The Ge-B pair (GeSi–BC) in 4H-SiC (4H polytype, charge 0, spin 1/2, on the hexagonal site of Si and the quasi-cubic site of C, about C1 symmetry, nucleus: C with 4 Si at 1.89 Å, 6.2 Å from the atom with the most spin) was studied in HSE06, where its isotropic HFCC for ¹³C equals 6.04 MHz, its dipolar part of the ¹³C hyperfine interaction, (A∥ − A$_{iso}$)/2 equals 6.91 MHz, its Voronoi spin population of the atom equals 0.059 electrons, its integrated s spin density inside the atomic PAW sphere equals 0.002 electrons and its atomic p spin population ρ$_{p}$ (PAW sphere) equals 0.038 electrons. A Mg-vacancy complex (VC–MgC) in diamond (C) (charge -3, spin 1/2, about Ci symmetry, nucleus: C with 4 C at 1.53 to 1.55 Å, 3.86 Å from the atom with the most spin, mean of 2 alike) was studied in HSE06, where its isotropic HFCC for ¹³C equals 6.91 MHz, its dipolar part of the ¹³C hyperfine interaction, (A∥ − A$_{iso}$)/2 equals 1.46 MHz, its Voronoi spin population of the atom equals 0.009 electrons, its integrated s spin density inside the atomic PAW sphere equals 0.001 electrons and its atomic p spin population ρ$_{p}$ (PAW sphere) equals 0.006 electrons.